Within DFT-r2SCAN, a Ta atom occupying a Zr lattice site (site 1 of 4) in HfZr4MoN6 (space group P3m1) (1-in-16 replacement) is found to have a lattice constant a of 3.132 Å, a lattice constant c of 16.40 Å, a mean distance from the doped site to its 6 nearest neighbours of 2.193 Å and a change in volume per atom of 0.041 %. Within DFT-r2SCAN, BeCdHgS3 (space group P3m1) is found to have a hole mass (harmonic mean over directions) of 0.412 m_e. A (11-20) slab of NaSe (space group P63/mmc) (9.3 Å thick film) was studied in DFT-HSE06, where its electron affinity equals 3.01 eV. Within r2SCAN+D3(BJ), a Bi atom occupying a Te lattice site in ZrNbSe2Te2 (space group P2/m) (1-in-8 replacement) is found to have a lattice constant a of 6.439 Å, a lattice constant b of 3.682 Å, a lattice constant c of 6.611 Å, a mean distance from the doped site to its 3 nearest neighbours of 2.971 Å and a change in volume per atom of -0.382 %. Within DFT-r2SCAN, a Mo atom occupying a Ti lattice site (site 2 of 2) in Ba2LaTi3O9 (space group P2/m) (1-in-6 replacement) is found to have a lattice constant a of 5.638 Å, a lattice constant b of 3.982 Å, a lattice constant c of 8.924 Å, a mean distance from the doped site to its 6 nearest neighbours of 2.056 Å and a change in volume per atom of 1.063 %. A (001) slab of Co2PdNi2 (space group I4/mmm) (8.8 Å thick film) was studied in DFT-PBEsol, where its density of states within about 0.2 eV of the Fermi level equals 1.264 states/eV per atom, its spin polarisation near the Fermi level equals -74.74 % and its largest spin moment on one atom equals 1.795 μB. Within MACE-MPA-0 (machine-learned potential), Pb2ZrSnO6 (space group R3) is found to have a shear modulus (Hill average) of 52.07 GPa, a Young's modulus (Hill average) of 133.7 GPa, a highest zone-centre vibration of the computed cell of 699.8 cm⁻¹, an energy of mixing from PbSnO3 and PbZrO3 in the R3c structure of -8.539 meV/atom, a Poisson's ratio (Hill average) of 0.283 and a longitudinal speed of sound in a polycrystal of 4.578 km/s. Within DFT-PBEsol, a neutral Sc-site vacancy (13-fold site) in Sc4NiIn3 (space group P4/mmm) (32-atom supercell) (remark: doubtful) is found to have a net spin moment of the cell of 2.691 μB.